Calculated properties

formula, method, remark, result
In18Sb20Te62 glass, r2SCAN+rVV10, a learned potential made the glass, density 5.797 g/cm³; Young's modulus of elasticity 22.8 GPa; mean coordination number 2.97; mean nearest-neighbour bond distance 2.878 Å; formation energy E_f -0.138 eV/atom
Si0.55Ba0.4Mg0.05O0.743N0.538 glass, r2SCAN+rVV10, a learned potential made the glass, density 4.247 g/cm³; Young's modulus of elasticity 80.1 GPa; average cation coordination number 5.30; mean nearest-neighbour bond distance 2.328 Å; formation energy E_f -2.31 eV/atom
Ge41Te30Se29 glass, r2SCAN with HSE06's shift, a learned potential made the glass, n(1550 nm) 3.981
Al0.8Si0.12Y0.08O0.796N0.509 glass, r2SCAN+rVV10, a learned potential made the glass, density 3.272 g/cm³; Young's modulus of elasticity 171 GPa; average cation coordination number 4.36; mean nearest-neighbour bond distance 1.883 Å; formation energy E_f -2.45 eV/atom
(SiO2)0.79(GeO2)0.21 glass, r2SCAN+rVV10, a learned potential made the glass, density 2.509 g/cm³; Young's modulus of elasticity 59.2 GPa; average cation coordination number 4.01; mean nearest-neighbour bond distance 1.647 Å; formation energy E_f -2.70 eV/atom
amorphous Sn70Ga15In15 oxide, r2SCAN+rVV10, a learned potential made the glass, density 6.448 g/cm³; Young's modulus of elasticity 123 GPa; average cation coordination number 5.65; mean nearest-neighbour bond distance 2.058 Å; formation energy E_f -1.78 eV/atom
74.9HfO2·22.6SiO2·2.6Ta2O5 glass, r2SCAN with HSE06's shift, a learned potential made the glass, theoretical optical band gap Eg from the Tauc plot 5.34 eV; n(633 nm) 1.980
(ZnO)0.75(SnO2)0.25 glass, DFT (r2SCAN), a learned potential made the glass, static k value 13.0